Calculated properties

## body-centered tetragonal In (101)/trigonal Ag2BaS2 (0001)
r²SCAN+rVV10 results
remark: this method failed a lab check: work of separation
work of separation: 0.943 J/m²

## β-PbF2 (111)/orthorhombic Ag5SbS4 (110)
r²SCAN+rVV10 results
work of separation: 0.422 J/m²
shortest distance across: 2.33 Å
interface dipole: -0.697 eV

## P3121 AlAsO4(0001) on P3121 GaPO4(0001), fit 2
r²SCAN+rVV10 results
shortest distance across: 1.75 Å

## Sc6Al2O in Fm-3m
r²SCAN results
volume: 19.1 Å³/atom

## CaHfO3 in R-3, start: r²SCAN
GW (G₀W₀@r²SCAN) results
calculated band gap: 7.35 eV

## Pnma SrHfO3(001) on Pnma SrSnO3(001), fit 2
r²SCAN+rVV10 results
work of separation: 3.33 J/m²
shortest distance across: 2.05 Å
interface dipole: -0.169 eV

## orthorhombic BaPd (010)/tetragonal CuAl2 (110)
r²SCAN+rVV10 results
work of separation: 1.52 J/m²
shortest distance across: 2.58 Å
contact potential: -2.38 eV

## fluorite CaF2 (110)/tetragonal Ga2AsP (112) [zincblende (110)], coincidence cell 2
r²SCAN+rVV10 with HSE06 band edges results
valence offset (film less substrate): -5.59 eV
conduction offset (film less substrate): 2.15 eV

## P63/m PrBr3(10-10) on R-3m RbYS2(10-14)
r²SCAN+rVV10 results
work of separation: 0.326 J/m²
shortest distance across: 2.89 Å
interface dipole: 1.44 eV

## rhombohedral SmSI (0001)/hexagonal AlN (10-10)
r²SCAN+rVV10 results
work of separation: 0.293 J/m²
shortest distance across: 3.14 Å
interface dipole: -0.438 eV

## Nb (110)/anti-CdI2-structured Nb2C (0001)
r²SCAN+rVV10 results
work of separation: 5.07 J/m²
work of adhesion (at most twice the metal's surface energy): 4.96 J/m²
contact angle: 0 degrees
spacing: 2.45 Å

## Sr2Cd2SbAsF2 in Pmma
r²SCAN results
energy of formation: -2.00 eV/atom

## R-3m CdCl2(0001) on P63/mmc MoTe2(0001)
r²SCAN+rVV10 with HSE06 band edges results
valence offset (film less substrate): -3.66 eV
conduction offset (film less substrate): -0.00437 eV

## cubic CaO (100)/monoclinic MgWO4 (010)
r²SCAN+rVV10 results
work of separation: 1.05 J/m²
shortest distance across: 2.13 Å
interface dipole: -1.18 eV

## InTe (311) surface in Fm-3m
r²SCAN+rVV10 results
surface energy: 0.44 J/m2

## WC-type ZrTe (10-11) on top of hexagonal GaN (10-10), coincidence cell 2
r²SCAN+rVV10 with HSE06 band edges results
remark: this method failed a lab check: a barrier's change between two metals on one substrate
electron barrier: 0.483 eV
hole barrier: 2.72 eV